Calculated properties

* α-cristobalite SiO2(101) surface with 4.9 single silanol groups per nm², O atom (in C4H10AlO4; bonded to C and Al; accepting an H bond from O) of the adsorbed product of the step O-AlMe(OiPr)* + O3 → O-Al(OiPr)(OOOMe)* (earlier: AlMe2(OiPr) monomer binds at O-H and loses Me as CH4), 0.61 nm⁻² coverage: r²SCAN on r²SCAN+rVV10 geometries (remark: the product may have lower forms) Bader effective charge of oxygen in the ground state -1.36 e, net Bader charge of the core-ionized oxygen atom, core-hole charge included -0.77 e, number of electrons gained by the adsorbate on core-hole formation from Bader analysis, which overestimates the charge transfer 0.12